r2SCAN+rVV10 predicts that SiCl4 adsorbed on amorphous SiO2 with 4.1 OH per nm² (coverage 0.69 per nm², intact) (remark: one small patch, and a learned potential made the glass; the surface is metastable, as it has a lower form) has a deformation energy of the surface of 0.01 eV, a deformation energy of the adsorbate of 0.01 eV, an interaction energy of the deformed adsorbate and surface of -0.62 eV, a nonlocal dispersion term of the adsorption energy of -0.39 eV, a zero-point energy change on adsorption of 0.01 eV and a highest harmonic wavenumber of the adsorbate of 627 cm-1.